Simulation summary

r2SCAN meta-GGA gives an O atom (bonded to 1 In, 1 Ga and 2 Zn; 2.92 Å from the defect) at an O vacancy holding one H (charge +1; as H on metal; the missing O was bonded to 2 Ga and 1 Zn; nearest metals Ga at 1.8 Å, Ga at 1.9 Å, Zn at 2.2 Å, Ga at 2.9 Å and Zn at 3.4 Å) in amorphous multicomponent oxide with In, Ga and Zn cations in a mole ratio of 1:3:2 (remark: not checked against measurements; a learned potential made the glass; without the cell's charged background, about 0.2 eV higher per unit of positive charge; with the core hole its sign may differ) an O 1s binding energy shift without final-state effects, relative to the O average in the defect-free film of 0.37 eV and a ΔEB(O 1s, initial state) with respect to the same site in the defect-free cell of 0.07 eV. r2SCAN meta-GGA predicts that the N_As–Te_As pair in gallium arsenide (GaAs) (charge +1, Cs symmetry, atom: the defect's N, with 4 Ga as neighbours) has an Einstein frequency along the stiffest axis (all other atoms fixed) of 469 1/cm, a middle principal Einstein frequency of the atom with the rest of the lattice held fixed of 433 1/cm and an Einstein wavenumber along the softest principal axis (all other atoms fixed) of 429 1/cm.